ZnSnBiAs [Cc] by r2SCAN+rVV10 → shear modulus 26 GPa, modulus of elasticity in tension 68 GPa
Sr24Ca7ZnO32 [R3m] by PBE0 → E_f -2.76 eV atom⁻¹